First-principles data

At the transition-state theory on r2SCAN+rVV10 level, the reaction Hf(NMe2)4 → Hf(NMe2)3* + NMe2* (Hf(NMe2)4 = tetrakis(dimethylamido)hafnium) at a full inhibitor layer of acetylacetone (enol) (bound by Hacac → C5H7O2* + ½ H2; 2.7 per nm²), less one molecule per cell, on bare Cu(111) (1.48 nm² cell, gas at 10 Pa) (remark: not checked against measurements; the inhibitors move aside, over an unknown barrier; with estimated vibrations) shows a log10 of the prefactor of the reaction from the adsorbed state in s⁻¹ (250 °C) of 13.1 and a log10 of the rate constant of the reaction from the adsorbed state in s⁻¹ (250 °C) of 2.7.